crystal  case  method  remark  E_act vs. separately adsorbed reactants [eV]
reaction Mo((CH3)3CN)2(N(CH3)2)2* + O* → Mo((CH3)3CN)2(CH3NCH2)(N(CH3)2)* + OH* on Mo(110) precovered with 4.6 O per nm²  1.75 nm² cell  optB88-vdW//rev-vdW-DF2  the same calculation in rev-vdW-DF2 missed its lab check on clean surfaces' barriers  1.70
the reaction RuHF4* + H* → RuF4* + H2* on Ru(0001)  -  r2SCAN+rVV10//rev-vdW-DF2  the same calculation in rev-vdW-DF2 missed its lab check; a much lower path may exist; DFT didn't follow the whole path  1.23
surface reaction of acac ligands with adsorbed CH3CH2OH to adsorbed Hacac and CH3CH2O on Ir(111)  Hacac: acetylacetone (enol), acac: acetylacetonate  RPBE//rev-vdW-DF2  the saddle is only one stage's, and another may be higher; DFT didn't follow the whole path; the top lies below the separated reactants or products  0.21
reaction Rh(EtCp)(cod)* + O* → Rh(cyclo[CH2CH2CHCHCH2CHCHCH])(EtCp)* + OH* on Rh(111)  cod: 1,5-cyclooctadiene  optB88-vdW//rev-vdW-DF2  the same calculation in rev-vdW-DF2 missed its lab check  1.37